compound & space group & system & method & remark & result \\
\hline
CuSb(PO$_{4}$)$_{2}$ & #12 & - & DFT-r2SCAN & - & net spin moment 0.00 μB per atom \\
BaAgTeF & #123 & - & G0W0@r2SCAN (with r2SCAN's spin-orbit coupling added) & - & theoretical spin-orbit-corrected G0W0 minimum direct gap 1.73 eV; smallest vertical gap minus band gap by single-shot GW including spin-orbit effects 0.00 eV \\
Bi$_{12}$AuTa$_{3}$O$_{28}$ & #1 & - & DFT-HSE06 & - & average volume per atom 15.5 Å³ per atom \\
SrIrIn$_{4}$ (101) & #51 & - & DFT-r2SCAN & - & surface energy 0.89 J/m² \\
RbNaCaLu4O8 & P2/c & - & DFT-r2SCAN & - & G-modulus 31 GPa; Young's modulus E 81 GPa \\
ZrTe3O8 & Ia-3 & - & DFT-r2SCAN & - & formation energy per atom -1.75 eV/atom \\
ordered BeSe$_{0.75}$S$_{0.25}$ & #215 & - & DFT-HSE06 & - & theoretical min. direct gap 3.43 eV; ρ 3.88 g cm⁻³; decomposition energy (negative if stable) 12 meV/atom \\
YbAl3 & P63/mmc & - & DFT-r2SCAN & - & average volume per atom 19.3 Å³ per atom \\
CdZn3(NH2)2F6 & Pmn21 & - & DFT-HSE06 & - & average volume per atom 12.5 Å³ per atom \\
NbNi$_{8}$ & #139 & - & DFT-PBEsol & - & formation energy per atom -0.15 eV/atom \\
SrLaMgTaO$_{6}$ & #4 & - & DFT-r2SCAN & - & formation energy per atom -3.41 eV/atom \\
Cd2Zn3I8 & P21/m & - & r2SCAN+rVV10 & - & G-modulus 8 GPa; Young's modulus E 20 GPa \\
Mg$_{3}$Al$_{2}$As$_{4}$ & #164 & - & r2SCAN+rVV10 & - & formation energy per atom -0.52 eV/atom \\
K$_{2}$GeSi$_{10}$ & #40 & - & DFT-HSE06 & - & net spin moment 0.00 μB per atom \\
Hf$_{6}$W$_{3}$Mo$_{2}$Re$_{6}$Zn & #166 & - & DFT-r2SCAN & - & K$_{0}$ 238 GPa \\
TiOI2 & Cmc21 & - & DFT-r2SCAN & - & average volume per atom 45.4 Å³ per atom \\
ScAl$_{3}$C$_{3}$ & #194 & start: r²SCAN & GW (G0W0@r2SCAN) & - & theoretical band gap 0.97 eV \\
Fe$_{5}$Ni$_{3}$ (001) & #123 & - & DFT-r2SCAN & - & surface energy 2.43 J/m² \\
Fe$_{3}$NiP$_{3}$ & #62 & - & DFT-r2SCAN & - & ρ 6.45 g cm⁻³; decomposition energy (negative if stable) 74 meV/atom; E$_{coh}$ per atom 4.48 eV/atom; density of states at the Fermi level 0.31 per eV per atom \\
LiNi$_{2}$Sn$_{2}$ (02$\bar{2}$1) & #164 & NSP calculation & DFT-r2SCAN & - & work function 4.00 eV \\
YZrOs4 & P63mc & (0001) surface & DFT-r2SCAN & - & surface energy 2.53 J/m² \\
Ca$_{8}$La$_{8}$MnFe$_{8}$Ta$_{7}$O$_{48}$ & #1 & - & r2SCAN+U & the magnetic order is undecided & net spin moment 0.03 μB per atom \\
Rh$_{5}$Bi$_{8}$ & #2 & - & DFT-r2SCAN & - & K$_{0}$ 66 GPa \\
SrLaN3 & Cmcm & - & DFT-r2SCAN & - & average volume per atom 17.2 Å³ per atom \\